First-principles data

At the r2SCAN level, the O interstitial near the interfaces of a Hf0.5Zr0.5O2/SiO2/Si(001) gate stack (1.5 Å into the amorphous SiO2 from interface 2, the first interface of SiO2 with Hf0.5Zr0.5O2, bonded to 1 O + 1 Si at charge 0, bonded to 2 Si at charge -2, Fermi level at the VBM of Si, against O2 molecules) (remark: one site in one model; not converged with the cell's size; not checked against measurements) shows an E_form(q = -2) of -0.87 eV.